a-In–Ga–Zn–O with cation ratio In:Ga:Zn = 5:1:3, O atom (bonded to 3 In and 1 Zn at 1.95 to 2.29 Å), defect-free, quenched sample 4 by r2SCAN with semicore states (remark: such values missed their lab check; a learned potential made the glass) -> ¹⁷O quadrupolar coupling constant C_Q 1.32 MHz
aqueous B-O scission with H3PO4 as the etching species (B(OH)2-OB(OH)2 cluster for B2O3), 3 further explicit waters, etchant at 1 mol/L, associative path by PBE0-D3(BJ)/SMD//B3LYP-D4 (remark: this method missed its lab check) -> free energy of the pre-reaction complex with respect to the isolated reactants at 25 °C 22.7 kJ mol⁻¹, Gibbs energy of activation Δ‡G for TS1 measured from the isolated reactants (formation of the B-O bond, 25 °C) 42.5 kJ mol⁻¹, free energy of intermediate 1 (adduct) at 25 °C with respect to the separated reactants 36.3 kJ mol⁻¹, second-intermediate free energy referenced to the free reactants (adduct, 25 °C) 43.3 kJ mol⁻¹, Gibbs free energy of TS3 (B-O bond cleavage) relative to the separated reactants at 25 °C 45.9 kJ mol⁻¹, ΔGPC relative to isolated reactants (T = 25 °C) 13.0 kJ mol⁻¹